Computed values

Within r²SCAN+U, Na2CrCl4 (P21/c) is found to have a mean Bader charge (Na) of 0.89 e, a mean Bader charge (Cr) of 1.39 e and a mean Bader charge (Cl) of -0.79 e.
C12H30O24Sm2 (P-1) was studied in r²SCAN+rVV10, where its bulk over shear modulus equals 2.36, its longitudinal sound speed equals 3.93 km/s, its transverse sound speed equals 2.05 km/s, its mean sound speed equals 2.29 km/s, its Debye temperature equals 323 K and its minimum lattice thermal conductivity equals 1.0 W/(m K).
LaZr2Pd9 (P4/mmm) was studied in r²SCAN, where its shear modulus equals 71.5 GPa, its Young's modulus equals 186 GPa, its Poisson ratio equals 0.30, its density equals 10.5 g/cm³, its hydrostatic bulk modulus equals 157 GPa and its universal anisotropy index equals 0.08.
Within r²SCAN, Sr12Ag5In (Immm) is found to have a mean Bader basin volume (Sr) of 30.5 Å³, a mean Bader basin volume (Ag) of 48.9 Å³ and a mean Bader basin volume (In) of 76.4 Å³.
Within r²SCAN, Sr2NiAuN (P4/mmm) is found to have an interband ε2 (0.5 eV) of 31, an interband ε2 (0.75 eV) of 22, an interband ε2 (1 eV) of 12, an interband ε2 (1.25 eV) of 9.0, an interband ε2 (1.5 eV) of 7.1 and an interband ε2 (2 eV) of 8.6.
Within r²SCAN, La2Rh3Ge5 (Ibam) (remark: metallic, and in good metals electrons carry most of the heat) is found to have a bulk over shear modulus of 2.30, a longitudinal sound speed of 4.87 km/s, a transverse sound speed of 2.55 km/s, a mean sound speed of 2.86 km/s, a Debye temperature of 320 K and a minimum lattice thermal conductivity of 0.78 W/(m K).
CsCaPuF6 (Imma) was studied in r²SCAN+U, where its magnetisation equals 0.28 T.
Within r²SCAN+rVV10, Ca2AsP (P-6m2) is found to have a mean Bader basin volume (Ca) of 14.6 Å³, a mean Bader basin volume (As) of 36.8 Å³ and a mean Bader basin volume (P) of 34.2 Å³.